Calculated properties

optB88-vdW run on SrAuSF (P4/nmm, No. 129) finished: directionally averaged hole effective mass (harmonic mean) = 0.661 m_e